crystal, space group, case, functional, remark, result, experimental value
CHCCHCCHCHO + O → CHCCHCCHCO + OH reaction with all species adsorbed on Ru(0001), -, -, harmonic transition-state theory on optB88-vdW//rev-vdW-DF2, the same calculation in rev-vdW-DF2 missed its lab check on barriers, "log10 of the forward rate constant in s⁻¹ at 200 °C, per site at unit coverages -2.4; log10 of the forward rate constant in s⁻¹ at 300 °C, per site at unit coverages 0.4; log10 of the forward rate constant in s⁻¹ at 400 °C, per site at unit coverages 2.4; log10 of the reverse rate coefficient in s⁻¹ per surface site at 300 °C, for unit coverages of the reacting species 2.4", -
gas-phase ion-pair formation e⁻ + MoO(NMe2) → Mo(NMe2)⁺ + O⁻ + e⁻, -, -, ωB97M-V//ωB97X-D3(BJ), not checked against measurements, 0 K thermochemical threshold energy 11.22 eV, -
"monoclinic ZrO2(-111), hydroxylated (4.5 bridging OH per nm²)", -, "reaction [C6H6N]* + Hf(NMe2)4 → NMe2* + [C6H6N]Hf(NMe2)3* (Hf(NMe2)4 = tetrakis(dimethylamido)hafnium) at a full inhibitor layer of aniline (bound by aniline + OH* → C6H6N* + H2O; 2.3 per nm²), simulation cell cross-section 1.33 nm²", rev-vdW-DF2//r²SCAN+rVV10, "not checked against measurements; from a constrained structure, not a true saddle; the top may be a constrained point on the way into the layer", apparent activation energy relative to the separated reactants -0.32 eV, -
gaseous AlCl3(OH2)⁻, -, "doublet, in loosely held pieces, anion of: aquatrichloroaluminium", ωB97X-D3(BJ), -, Hirshfeld charge on Al 0.36 e; q_Hirshfeld per Cl atom -0.35 e; unpaired spin population on aluminum from Hirshfeld analysis 0.03; least positive Hirshfeld spin population of any chlorine atom 0.00; maximum Hirshfeld spin population ρs(Cl) 0.01, -
Co atom at an interstitial site inside a suspended 1T-PtSe2 monolayer, -, -, HSE06 hybrid DFT, "the spin is unsure; such sites, shapes and spins missed their lab check", "total spin moment, charge state +1 2 Bohr magnetons; total spin moment, charge state -1 4 Bohr magnetons", -
Al, Fm-3m, "(501) surface, unreconstructed, vicinal to (100)", LDA on rescaled PBEsol geometries, not checked against measurements, specific surface energy 1.17 J/m^2, "Al (fcc, Fm-3m): mean surface energy 1.169 J/m² (polycrystal, ultrasonic measurement)"
amorphous InGaZnO_x (In/Ga/Zn molar ratio 1/2/1), -, "O atom (neighbours Ga at 1.83 Å (which has 4 O), Ga at 1.87 Å (4 O), Zn at 1.97 Å (4 O); 2.59 Å from the defect) at interstitial H (charge 0; as H on metal; nearest metals Zn at 1.9 Å, Ga at 2.7 Å, Ga at 3.0 Å, Ga at 3.2 Å and Zn at 3.4 Å)", LAK on r²SCAN geometries, a learned potential made the glass; the structure isn't a minimum in HSE06; this form is never the stable one in HSE06, A_iso(¹⁷O) -34.0 MHz; smallest-magnitude ¹⁷O A-tensor principal component -27.8 MHz; principal value of A(¹⁷O) with the second-largest magnitude -28.1 MHz; largest-magnitude principal value of the ¹⁷O hyperfine tensor -46.1 MHz, -
dissociation step *CH2CNCH2 → *CH2CN + *CH2 on the (111) facet of Cu, -, -, harmonic transition-state theory on optB88-vdW//rev-vdW-DF2, the same calculation in rev-vdW-DF2 missed its lab check on barriers, "log10 k_fwd (s⁻¹) at 200 °C 0.5; log10 k_fwd (s⁻¹) at 300 °C 2.9; log10 k_fwd (s⁻¹) at 400 °C 4.6; log10 of the reverse rate coefficient in s⁻¹ per surface site at 300 °C, for unit coverages of the reacting species 6.2", -
Rh substituting for one Al atom in the top layer of Al/Ir-terminated IrAl(110), -, -, rev-vdW-DF2, this method missed its lab check on pure metals, "formation energy of substitutional Rh on the Al site (referenced to the elemental solids) 2.69 eV; solute segregation energy (zero at the corresponding site 4.4 Å deep, negative where this site is more stable) -0.69 eV", -
Ga2O3 in the amorphous phase, -, "Ga atom (bonded to 6 O; 3.67 Å from the defect) at interstitial H (charge -1; as H on metal; nearest metals Ga at 1.6 Å, Ga at 2.5 Å, Ga at 2.6 Å, Ga at 2.8 Å and Ga at 3.7 Å)", r2SCAN meta-GGA, such values missed their lab check; a learned potential made the glass; usually not the lowest form at this charge; includes a lasting rearrangement of the glass, ⁷¹Ga C_Q -22.0 MHz; EFG tensor asymmetry 0.22, -
gaseous AlMe2(OH), -, name: hydroxodimethylaluminium, PBE0-D3(BJ)//ωB97X-D3(BJ), not checked against measurements, first vertical ionization energy 9.70 eV; AIE 9.03 eV, -
NiAl, Pm-3m, "free-standing 1.21 nm thick (110) film, 6 layers of atoms, upper face decorated with ordered nitrogen adatoms (8.6 nm⁻²), J ∥ [001], T = 300 K", PBEsol on rescaled r²SCAN geometries, not checked against measurements, width-normalized ballistic conductance 12.6 G₀/nm; ballistic conductance per unit area 0.801 ×10¹⁵ S/m²; ballistic conductance per unit area relative to bulk 0.805; ratio of electrical conductivity to that of the bulk for a common constant relaxation time 0.540; ballistic conductance ratio G/G_clean (same crystallographic direction) 0.801, -
isolated system of one neutral neon atom and one neutral calcium atom, -, "lowest-energy state found, classical scattering from the repulsive branch, as a function of c.m. collision energy", scalar-relativistic CCSD(T), not checked against measurements, diffusion cross-section Q⁽¹⁾ at E = 100 eV 2.63 Å²; diffusion cross-section Q⁽¹⁾ at E = 300 eV 1.39 Å²; diffusion cross-section Q⁽¹⁾ at E = 1000 eV 0.653 Å²; diffusion cross-section Q⁽¹⁾ at E = 3000 eV 0.265 Å², -
B11 TiAu, -, r2SCAN-relaxed structure, HSE06 + Boltzmann transport with a constant mean free path, not checked against measurements, "[ρ(B) − ρ(0)]/ρ(0) (orbital, B ⊥ J, mean of three axes, Bλ = 100 T nm) 0.26 %; [ρ(B) − ρ(0)]/ρ(0) (orbital, B ⊥ J, mean of three axes, Bλ = 1000 T nm) 14 %; longitudinal orbital magnetoresistance Δρ/ρ at Bℓ = 100 T nm, averaged over three axes 0.072 %; longitudinal orbital magnetoresistance Δρ/ρ at Bℓ = 1000 T nm, averaged over three axes 3.1 %", -
vapor-phase ligand metathesis of TiF4 with SiH2Cl2 giving TiHF3 and SiHCl2F, -, -, ωB97X-D3(BJ), -, S(TS) − S(separated reactants) at 298 K and 1 bar on the singlet spin surface -163.6 J/(mol K); ΔZPVE from the separated reactants to the singlet TS 6.4 kJ/mol, -
clean (111)-oriented platinum surface, -, "one impact of a neutral 4 eV Xe atom, θi = 45° from the normal, impact parameters b1 = 1.40 Å and b2 = 1.12 Å (both top-layer Pt), Ts = 0 K, depth = 0 at the topmost host atom, negative above", r²SCAN molecular dynamics, "one trajectory, not a mean", Ek(projectile) at t = 1.3 fs 4.06 eV; Ek(projectile) at t = 27.2 fs 4.09 eV; Ek(projectile) at t = 53.7 fs 4.11 eV; Ek(projectile) at t = 80.2 fs 4.01 eV; Ek(projectile) at t = 107.4 fs 3.59 eV; Ek(projectile) at t = 136.8 fs 2.65 eV, -
unsupported (101) nanosheet comprising 6 cationic layers of t-HfO2 (P42/nmc), -, "planes indexed in a 3.6 × 3.6 × 5.2 Å lattice, bare surfaces, 2 dysprosium replacing hafnium and 1 oxygen vacancy per 45 Å² cell, dopants in the middle of the film", r²SCAN+rVV10, not checked against measurements; the doped film is only metastable, average effective coordination number of Dy 7.3; ⟨d_bond⟩ of Dy 2.310 Å; mean net atomic charge of Dy from Bader analysis 2.13 e; nearest-neighbor Dy–Dy distance 3.52 Å; shortest Dy–vacancy distance d(Dy–V_O) 4.07 Å; average change in host bond vectors far from the dopant sites 0.13 Å, -
alpha-quartz SiO2, -, "Si-site Cd, M_tot = 0 μ_B at q = 0, M_tot = 1 μ_B at q = -1", r2SCAN meta-GGA, it has rearranged away from the named sites; a lower electronic state was found; one vibration describes it poorly; such values missed their lab check, "Huang–Rhys factor on the q = 0 potential energy surface, starting from the q = -1 structure 28; 1D effective phonon energy ħΩ, charge 0, 0/-1 CCD 31 meV; Huang–Rhys factor on the q = -1 potential energy surface, starting from the q = 0 structure 160; 1D effective phonon energy ħΩ, charge -1, 0/-1 CCD 29 meV", -
Ge dangling bond (backed by two O and one Ge) with added F near the interface of GeO2 on Ge(001) (model 2), -, "d_int = 1.2 Å (in a-GeO2, from interface #1)", HSE06 hybrid DFT, one site in one model, "spin-only total magnetic moment of the supercell, charge state 0 0.00 Bohr magnetons; closest-neighbor bond length of the F atom, to Ge, charge state 0 1.73 Å; IAO charge of the F atom, charge state 0 -0.51 e", -
Si(001)-(2×1):H with a single Ge atom directly beneath the reaction site, -, "reaction GeH4(g) + H* → GeH3* + H2(g) (exchange with a surface group; the molecule's Ge atom gives one of its own H atoms to the leaving group, and takes the surface's) at a surface Si atom, periodic surface cell, 2.36 nm²", RPBE//r²SCAN+rVV10, not checked against measurements; a lower path may exist, "transition-state energy relative to the adsorbed state 1.99 eV; TS energy vs. separated reactants 2.16 eV; activation energy of the reverse reaction starting from the adsorbed products 2.12 eV; overall barrier height, largest energy difference between any state and a later, higher one, counting desorption 2.16 eV", -
wurtzite GaN, -, "Ga-site Ta, lowest-energy configuration for each charge state", HSE06 hybrid DFT, not checked against measurements, "charge-state +2 relaxation volume, Fermi level pinned to the valence band edge 6.7 Å^3; trace of the relaxation volume tensor for q = +2, EF at the CBM 18.9 Å^3; strain derivative of the defect formation energy, dE_f/dε, for biaxial tension in the (001) plane, q = +2, EF at the VBM -206 meV/%; first derivative of the defect formation energy with respect to tensile strain, [100] uniaxial stress, q = +2, Fermi level pinned at the top of the valence band -70 meV/%", -
amorphous InGaZnO_x (In/Ga/Zn molar ratio 10/1/1), -, "In atom (bonded to 6 O; to 5 O without the defect; 3.98 Å from the defect) at interstitial H (charge -1; as H on metal; nearest metals In at 1.7 Å, In at 2.2 Å, Zn at 2.3 Å, Zn at 3.4 Å and In at 3.5 Å)", r2SCAN meta-GGA, "such values missed their lab check, which had only other elements; a learned potential made the glass; usually not the lowest form at this charge; includes a lasting rearrangement of the glass", nuclear quadrupole interaction constant C_Q(¹¹⁵In) -311 MHz; EFG tensor asymmetry 0.85, -
amorphous HfO2 with 6.7 OH/nm², -, "HCOOH adsorbed, simulation cell cross-section 1.19 nm²", r²SCAN+rVV10, one patch of a glass that a learned potential made, d_min(O_molecule–Hf_surface) 2.35 Å; d_min(H_molecule–O_surface) 1.43 Å; adsorption-induced elongation of the molecule's longest-stretched O-H bond 9 %; adsorbate net charge from Bader analysis -0.05 e, -
P-4m2 Si3Ge with 6.25% of the Ge atoms replaced by P (7.5×10²⁰ cm⁻³), -, "ordered alloy supercell, periodic charge-neutral doping, pristine r2SCAN lattice constants, SOC not included", HSE06 on r²SCAN geometries, not checked against measurements, "EF − EC (rigid-band approximation, undoped host at the same electron concentration) 0.404 eV; D(EF) for rigid bands of the pure host at matched electron density 4.1e+21 per eV per cm³", -
4-atom Ag nucleus on a Ta(110) substrate, -, energetically preferred 3D or upright adsorption geometry, r²SCAN+rVV10, -, "shortest Ag-Ag internuclear distance in the cluster 2.73 Å; min. distance to a surface tantalum atom 2.74 Å; cluster charge by Bader (QTAIM) partitioning -1.20 e; μ_spin(cluster), Hirshfeld 0.0 Bohr magnetons; E_adh, frozen free-cluster reference (positive = bound) 8.53 eV", -
gas-phase reaction SeH(OEt) → Se + EtOH, -, -, transition-state theory on r²SCAN-D4//PBE0-D3(BJ), not checked against measurements; the products need a change of spin, log10(k∞/s⁻¹) at 200 °C -4.6; log10(k∞/s⁻¹) at 300 °C -1.5; log10(k∞/s⁻¹) at 400 °C 0.7, -
oxygen vacancy (V_O) close to the interface between amorphous Al2O3 and amorphous SiO2, -, "1.2 Å into the amorphous Al2O3 from interface 1, total charge 0, reaction: the O vacancy + H2 → 2 H on its cations", RPBE, one path at one site in one model; not checked against measurements, relative energy of the initial state (zero: separated neutral site and H2 gas molecule) 1.40 eV; apparent reaction barrier measured from the isolated neutral site and gaseous H2 1.87 eV; energy of the final state with respect to the neutral site plus free H2 -0.79 eV, -
"nitrogen incorporated in place of oxygen in an amorphous oxide of In, Ga and Zn in the atomic ratio 3:1:2", -, "at an O site originally bonded to Zn at 1.94 Å, Ga at 1.95 Å, Zn at 2.06 Å, In at 2.24 Å", HSE06 (relaxed in HSE06), "a learned potential made the glass; not checked against measurements, and a related check on crystals missed; one site in one model; may include the glass's own relaxation", effective correlation energy U_eff -1.01 eV, -
"aqueous cleavage of the Zn-O bond of Zn(OH)(H2O)2-OGa(OH)2(H2O) (a cluster model of an oxide of In, Ga, Zn or Sn, such as IGZO or ITO) by H2O2 (keeping its O-O bond)", -, "3 additional explicit H₂O, etchant at 1 mol L⁻¹, path starting with binding of the new group at the metal center", PBE0-D3(BJ)/SMD//B3LYP-D4, "this method missed its lab check; the metal has fewer neighbors than in many solids, so may react far more easily than its film; the metal may hold too few waters; ωB97M-V's barriers on metals are below measured ones; forms with a further bridge, which can be much lower, were left out", ΔG‡ at 25 °C (maximum rise in G from the reactants or any prior minimum) 17.1 kJ/mol; base-10 logarithm of the per-bond Eyring rate in s⁻¹ at 25 °C and an etchant concentration of 1 mol L⁻¹ 9.8, -
bixbyite In2O3, Ia-3, "N interstitial defect, charge +3, atom: In with 6 O at 2.08 to 2.43 Å, 2.8 Å from the defect", PBEsol ΔSCF on r²SCAN geometries, "such values missed their lab check, which had only other elements", In 3d BE shift referenced to the same crystallographic site in the pristine host 1.27 eV; In 3d binding energy minus its site-averaged value in the defect-free lattice 1.24 eV, -
"wz-GaN:Mg,W with 25% Mg and 8.33% W as percentages of all cation sites", -, "σ = 0, single SQS configuration, Ga32Mg12W4N48", DFT (PBEsol), not checked against measurements, √(C33^D/ρ) 6.84 km/s, -
second reaction intermediate (IM2) in the aqueous-phase Si–O scission of the SiO2 model cluster Si(OH)F2-OSiH3 by H3PO4, -, "3 further explicit waters, etchant at 1 mol/L, associative path; at this point: adduct", B3LYP-D4/C-PCM, -, Si(central)–O(leaving) bond length 1.917 Å, -